Computed values

When the reaction O-Si(OEt)3* + H2O2 → O-Si(OEt)2(OOH)* + EtOH (co-reactant's ligand exchange; following O-H* + Si(OEt)4 → O-Si(OEt)3* + EtOH; the grafted Si is bonded to one O of the surface) on (101) face of α-cristobalite (SiO2) bearing 4.9 single silanols (≡Si–OH) per square nanometre (1.63 nm² supercell) is calculated with r2SCAN+rVV10, the vacuum-referenced highest occupied level of the unreacted slab is -7.14 eV, the energy of the slab's lowest unoccupied state relative to the vacuum level before reaction is -1.09 eV, the vacuum-aligned highest occupied eigenvalue of the slab in the final state without any gas-phase product is -7.44 eV and the slab LUMO energy relative to vacuum after the reaction step (any gaseous product removed) is -1.98 eV.
We ran r2SCAN+rVV10 on the etch step (*N)2SiF2 + HF(g) + NH3(g) → (*N)SiF3 + *NH + NH3(g) (HF breaking the Si-N back bond, with NH3 as the proton's relay; once the site has reacted with 1 HF) on a-Si3N4 with 4.3 NH2/nm² and 4.3 NH/nm² (Si center, neighbors before reaction F (1.59 Å), F (1.60 Å), N (1.71 Å) and N (1.73 Å), scission of the 1.71 Å bond, 1.16 nm² cell) (remark: its edge-sharing tetrahedra may be unusually reactive; one patch of a glass that a learned potential made; one site of one small amorphous model; the surface is metastable, as it has a lower form) and found that its vacuum-aligned highest occupied level of the product slab, free of gaseous products is -4.96 eV, its lowest unoccupied energy level of the slab relative to vacuum after the reaction step and removal of any gaseous product is -1.05 eV and its change in outward dipole moment per cell after the reaction step and removal of any gaseous product, relative to the surface before the step is 0.03 e Å.